TiZrCN (R3m) was studied in r²SCAN, where its avg. Bader vol. (Zr) equals 10.9 Å³, its avg. Bader vol. (Ti) equals 8.2 Å³, its avg. Bader vol. (C) equals 13.3 Å³ and its avg. Bader vol. (N) equals 12.4 Å³.